Computed values

crystal; symmetry; functional; remark; enthalpy of mixing ΔH_mix from the P-62m end members La6IrTe2 and Lu6IrTe2 [meV atom⁻¹]
La2Lu4IrTe2; Amm2; MACE-MPA-0 (machine-learned potential); doubtful: the cell and its end members may not have kept one structure; 97.51
orthorhombic LaLu5IrTe2; Amm2; optPBE-vdW; doubtful: the cell and its end members may not have kept one structure; 50.75